According to DFT-r2SCAN, Ti2VSn (space group P4/mmm) (on the lattice of Ti2TaSn) has a density of states within about 0.2 eV of the Fermi energy of 0.824 states/eV per atom, an average Fermi velocity of 2.981 10⁵ m/s, an intraband plasma frequency ωp (isotropic average) of 3.498 eV, a ħω_p,ab of 3.370 eV, a Drude plasma energy ħω_p along the c axis of 3.740 eV and a bulk resistivity × MFP, directional mean of 13.61 10⁻¹⁶ Ω m².

At the DFT-HSE06 level, orthorhombic NiNbTi (space group Ima2) shows a density of states within about 0.2 eV of the Fermi energy of 0.766 states/eV per atom.

At the DFT (LDA) level, Pt6AuBi (space group Fm-3m) shows a density of states within about 0.2 eV of the Fermi energy of 0.877 states/eV per atom.

At the DFT-r2SCAN level, tetragonal Mo5HfGe2 (space group P-4m2) shows a density of states within about 0.2 eV of the Fermi energy of 0.454 states/eV per atom.

According to r2SCAN+SOC, tetragonal LiAgSrSi2 (space group I-4m2) (lattice fixed to that of SrAgCuSi2) has a density of states within about 0.2 eV of the Fermi energy of 0.335 states/eV per atom.

According to DFT-PBEsol, tetragonal CuNi5 (space group P4/mmm) has a density of states within about 0.2 eV of the Fermi energy of 1.470 states/eV per atom, a spin polarization near the Fermi level of -74.53 % and a highest spin moment of any atom of 0.682 μB.

At the r2SCAN+D3(BJ) level, VSSe (space group P63mc) shows a density of states within about 0.2 eV of the Fermi energy of 0.478 states/eV per atom, a spin polarization near the Fermi level of 82.60 % and a highest spin moment of any atom of 1.178 μB.

At the DFT-r2SCAN level, hexagonal AgPt (space group P-6m2) shows a density of states within about 0.2 eV of the Fermi energy of 0.385 states/eV per atom, an average Fermi velocity of 9.108 10⁵ m/s, a G_VRH of 59.26 GPa, an E_VRH of 160.2 GPa, an elastic stiffness constant C11 of 312.4 GPa and an elastic stiffness constant C12 of 140.4 GPa.

According to DFT-HSE06, rhombohedral NbHf2CN (space group R3m) has a density of states within about 0.2 eV of the Fermi energy of 0.178 states/eV per atom.

At the DFT (LDA) level, VB2 (space group R-3m) (on the lattice of WB2) shows a density of states within about 0.2 eV of the Fermi energy of 0.539 states/eV per atom and an average Fermi velocity of 4.007 10⁵ m/s.

According to AM05, Ta2CrMn2Re (space group C2/m) has a density of states within about 0.2 eV of the Fermi energy of 1.199 states/eV per atom, a spin polarization near the Fermi level of 9.67 % and a highest spin moment of any atom of 1.293 μB.

At the DFT (LDA) level, ScTiN (space group P-6m2) shows a density of states within about 0.2 eV of the Fermi energy of 0.477 states/eV per atom.

At the WC level, tetragonal ZnAg2 (space group I4/mmm) (+2.4% biaxial strain parallel to (100)) shows a density of states within about 0.2 eV of the Fermi energy of 0.285 states/eV per atom and an average Fermi velocity of 11.57 10⁵ m/s.

At the DFT-HSE06 level, CuGeNS (space group P63mc) shows a density of states within about 0.2 eV of the Fermi energy of 0.037 states/eV per atom.

According to MS-B86bl, GdIr2Ga2 (space group I4/mmm) (+2% uniaxial strain along [001]) has a density of states within about 0.2 eV of the Fermi energy of 0.511 states/eV per atom, a spin polarization near the Fermi level of -8.43 %, a highest spin moment of any atom of 6.893 μB, an E_strain of 2.547 meV/atom and an axial stress under uniaxial loading (tensile positive) of 2.255 GPa.

At the DFT-HSE06 level, cubic W4VZr (space group F-43m) shows a density of states within about 0.2 eV of the Fermi energy of 0.429 states/eV per atom.

According to r2SCAN+SOC, tetragonal AuNbTa2 (space group P4/mmm) has a density of states within about 0.2 eV of the Fermi energy of 0.872 states/eV per atom and an average Fermi velocity of 3.578 10⁵ m/s.

According to r2SCAN+D3(BJ), rhombohedral AlZn2AuY4 (space group R-3m) has a density of states within about 0.2 eV of the Fermi energy of 0.583 states/eV per atom.

At the r2SCAN+SOC level, Heusler ScPd2Sn (space group Fm-3m) shows a density of states within about 0.2 eV of the Fermi energy of 0.448 states/eV per atom and an average Fermi velocity of 5.223 10⁵ m/s.

At the DFT-PBEsol level, rhombohedral Pd2PtSi4 (space group R-3m) (pressurized to 3 GPa) shows a density of states within about 0.2 eV of the Fermi energy of 0.337 states/eV per atom.

According to MS-PBEl, tetragonal Mn2P (space group I4/mcm) has a density of states within about 0.2 eV of the Fermi energy of 1.001 states/eV per atom.

According to WC, AlB2-type YB2 has a density of states within about 0.2 eV of the Fermi energy of 0.328 states/eV per atom and an average Fermi velocity of 5.996 10⁵ m/s.

At the mBEEF level, Zr2CS MAX phase (space group P63/mmc) (+1.5% biaxial strain parallel to (10-10)) shows a density of states within about 0.2 eV of the Fermi energy of 0.213 states/eV per atom.

At the DFT-HSE06 level, monoclinic Si3C (space group C2/m) shows a density of states within about 0.2 eV of the Fermi energy of 0.122 states/eV per atom.